Simulation summary

- Si(001)-(2×1) with all other surface sites capped by Cl, reaction SiH3CH3(g) → SiH2CH3* + H* (dissociative adsorption) at the two atoms of one dimer (bare Si and bare Si), in-plane supercell area 2.36 nm²: HSE06-D3(BJ)//r2SCAN+rVV10 (remark: not checked against measurements) E_ads of the unreacted molecule (negative = bound) -0.91 eV, ΔE_rxn from the separated reactants to the product -2.61 eV
- α-cristobalite SiO2(101) with 4.9 single silanols per nm², reaction O-H* + SiMe2(NMe2)2 → O-SiMe2(NMe2)* + HNMe2 (first ligand exchange), 1.63 nm² cell: RPBE//r2SCAN+rVV10 (remark: not checked against measurements) E_ads of the unreacted molecule (negative = bound) 0.14 eV, energy of reaction between isolated reactants and isolated products -0.61 eV, reaction energy from separated reactants to separated products, best site found -0.79 eV
- otherwise H-covered Si(110), reaction SiH2Cl2(g) → SiHCl2* + H* (dissociative adsorption) at two bonded surface atoms (bare Ge and bare Ge), 1.25 nm² cell: HSE06-D3(BJ)//r2SCAN+rVV10 with a ωB97M-V cluster correction (remark: not checked against measurements) E_ads of the unreacted molecule (negative = bound) -0.48 eV, ΔE_rxn from the separated reactants to the product -1.96 eV
- Ge(100)-(2×1), OH + H on every dimer, non-alternating (all OH on the same side of the dimer row), reaction O-H* + SiH3(NiPr2) → O-SiH3* + HNiPr2 (first ligand exchange), in-plane supercell area 1.28 nm²: HSE06-D3(BJ)//r2SCAN+rVV10 (remark: not checked against measurements) E_ads of the unreacted molecule (negative = bound) -0.76 eV, energy of reaction between isolated reactants and isolated products -0.73 eV, reaction energy from separated reactants to separated products, best site found -0.81 eV
- monoclinic HfO2(-111) with hydroxyl coverages of 2.3 OH/nm² (terminal) and 2.3 OH/nm² (bridging), reaction O-H* + HfCp(NMe2)3 → O-Hf(NMe2)3* + CpH (first ligand exchange), in-plane supercell area 1.31 nm²: r2SCAN+rVV10 (remark: not checked against measurements) E_ads of the unreacted molecule (negative = bound) -1.25 eV, energy of reaction between isolated reactants and isolated products -2.63 eV, energy of the adsorbed products relative to the separated reactants, before desorption -3.15 eV, desorption energy of the gaseous product 0.52 eV
- slab of AlN(0001) passivated with OH on ¾ of its uppermost Al atoms and H2O on the remaining ¼, etch step *Al + *OH + HF(g) → *Al-F + H2O(g) (HF turning OH into H2O), 1.00 nm² slab cell: RPBE//r2SCAN+rVV10 (remark: not checked against measurements; other bonds change too; the polar slab has an unscreened field; the surface is metastable, as it has a lower form) adsorption energy E_ads prior to reaction, with negative values for exothermic adsorption -0.47 eV
- otherwise H-passivated 4H-SiC(0001) surface with bilayer-high steps, reaction AlCl3(g) → AlCl2* + Cl* (dissociative adsorption; AlCl2 goes to the C atom and Cl to the Si atom) at an atom of a step's edge and the lower terrace's nearest (bare C and bare Si), in-plane supercell area 2.62 nm²: rev-vdW-DF2//r2SCAN+rVV10 (remark: not checked against measurements) E_ads of the unreacted molecule (negative = bound) -3.59 eV